At the PBEsol ΔSCF on r2SCAN+rVV10 geometries level, a Ta atom (in Cl3H2NTa; bonded to N and 3 Cl, and to N of the surface) of the adsorbed product of the step N-TaCl4* + NH2 → N-TaCl3(NH2)* + Cl (earlier: TaCl5 binds at N-H and loses Cl as HCl) on θ-TaN(0001), with a full layer of NH in the places of the next N (areal coverage of 1.12 per square nanometer) (remark: its lab check passed, but had no case like this; an idealized termination; the slab is probably too thin, so it may be 0.4 eV off; its calibration, in a metal, may not carry over; the product may have lower forms; less sure for a transition metal in a compound) shows a core-level Ta 4f7/2 binding energy (from the Fermi level, calibrated to one measured line) of 24.30 eV.
According to r2SCAN ΔSCF on r2SCAN+rVV10 geometries, a surface Ta atom (bonded to 10 Ta, and to 2 O of the adsorbate; 0.1 Å above the adsorbate-free surface's top heavy atom) beside reacted H2O2 (split into 2 × OH (on Ta)) on bare Ta(110) (coverage 0.81 per nm²) (remark: other products may be lower) has a core-level Ta 4f7/2 binding energy (from the Fermi level, calibrated to one measured line) of 22.37 eV, a core-level Ta 4f7/2 binding-energy shift (relative to the substrate's own line) of 0.81 eV, an initial-state part of the Ta 4f7/2 shift (relative to the substrate's own line) of 0.91 eV and a final-state (screening) part of the Ta 4f7/2 shift (relative to the substrate's own line) of -0.10 eV.
According to r2SCAN ΔSCF on r2SCAN+rVV10 geometries, a Ta atom (bonded to 5 Cl, and to O of the surface) of intact adsorbed TaCl5 on bare, unpassivated ($\bar{1}$11) surface of the monoclinic polymorph of HfO$_2$ (areal coverage of 0.76 per square nanometer) (remark: its lab check passed, but had no case like this; its calibration, in a metal, may not carry over; less sure for a transition metal in a compound) has a core-level Ta 4f7/2 binding energy (from the vacuum level of the adsorbate-free surface, calibrated to one measured line) of 32.09 eV.
According to PBEsol ΔSCF on r2SCAN+rVV10 geometries, a Ta atom (bonded to 5 Cl, and to O of the surface) of intact adsorbed TaCl5 on bare, unpassivated ($\bar{1}$11) surface of the monoclinic polymorph of ZrO$_2$ (areal coverage of 0.75 per square nanometer) (remark: its lab check passed, but had no case like this; its calibration, in a metal, may not carry over; less sure for a transition metal in a compound) has a core-level Ta 4f7/2 binding energy (from the vacuum level of the adsorbate-free surface, calibrated to one measured line) of 31.31 eV.